F on O's site in a stack of monoclinic HfO2(010) between TiN(001) electrodes with 7.5 more O per nm², 1.6 Å from the electrode's outer plane at interface 1, at a site bonded to 1 Hf + 1 Ti, 9.4×10¹³ per cm² | LAK (remark: one site in one model; only its sign was checked against measurements) | shift in electron barrier height (positive if the EWF increases): -0.08 eV
an O vacancy in a stack of monoclinic ZrO2(010) between TiN(001) electrodes, 4.3 Å from the electrode's outer plane at interface 2, in the monoclinic ZrO2, at a site bonded to 3 Zr, 9.2×10¹³ per cm² | HSE (remark: one site in one model; includes a wider rearrangement of the stack; only its sign was checked against measurements) | shift in electron barrier height (positive if the EWF increases): 0.00 eV
interstitial hydrogen in an a-HfO2 stack contacted on both sides by TaN(001) electrodes, 3.2 Å inside the electrode from interface 1, 8.0×10¹³ per cm² | r²SCAN (remark: one site in one model; includes a wider rearrangement of the stack; only its sign was checked against measurements) | shift in electron barrier height (positive if the EWF increases): -0.02 eV
C_O point defect in a-HfO2 sandwiched by Pt(111) contacts, 1.2 Å from the electrode's outer plane at interface 1, at a site bonded to 2 Hf + 1 Pt, 9.9×10¹³ per cm² | LAK (remark: one site in one model; the defect moves or rebonds away from this site; includes another atom's leaving its site; includes a wider rearrangement of the stack; run without spin; only its sign was checked against measurements) | shift in electron barrier height (positive if the EWF increases): 0.05 eV
Mg-for-Hf substitution in a monoclinic HfO2(001) stack with Ti3AlC(001) electrodes on both sides, 2.9 Å from the electrode's outer plane at interface 1, at a site bonded to 6 O, 7.5×10¹³ per cm² | LAK (remark: one site in one model; only its sign was checked against measurements) | shift in electron barrier height (positive if the EWF increases): 0.30 eV
interstitial N in a stack of orthorhombic Hf0.5Zr0.5O2 between TiN(111) electrodes with 5.6 more O per nm², 1.5 Å from the electrode's outer plane at interface 1, 6.3×10¹³ per cm² | HSE (remark: one site in one model; the defect moves or rebonds away from this site; run without spin; only its sign was checked against measurements) | shift in electron barrier height (positive if the EWF increases): 0.12 eV
interstitial H in a stack of monoclinic HfO2(010) between W(110) electrodes, 3.8 Å inside the electrode from interface 1, 9.4×10¹³ per cm² | r²SCAN (remark: one site in one model; only its sign was checked against measurements) | shift in electron barrier height (positive if the EWF increases): -0.02 eV